We ran PET-MAD-S 1.6 (machine-learned potential) on the Au2Nb (001) surface (Cmcm) (12.0 Å film) and found that its surface energy γ is 1.33 J/m2. When the (10-11) surface of RaAs2O6 (P-31m) (13.9 Å film) is calculated with BEEF-vdW, the CBM depth below vacuum is 3.57 eV. We ran r2SCAN meta-GGA on the CuCo3 (11-20) surface (R-3m) (4.9 Å film) and found that its calculated energy band gap is 0.00 eV. When ZnMg2O3 (P2/m) is calculated with optPBE-vdW, the formation energy per atom is -2.49 eV per atom. We ran HSE03 on GaZn3La2Ge4 (P-4m2) and found that its average DOS within approximately ±0.4 eV of the Fermi level is 0.288 states/eV per atom. We ran rSCAN on Ge substituting for O (site 3 of 4) in β-Sr2SiO4 (P21/c) (1 in 16) (remark: doubtful: it includes the strain energy of another functional's geometry) and found that its substitution energy E_sub is 9.01 eV. When Ni2ScP2 (I4/mmm) is calculated with DFT-LDA, the average DOS within approximately ±0.4 eV of the Fermi level is 0.350 states/eV per atom. We ran MACE-MPA-0 (machine-learned potential) on V(Co)^{0} in Ni4Co (R-3m) (35-atom cell, Co-rich) and found that its defect formation energy is 1.60 eV.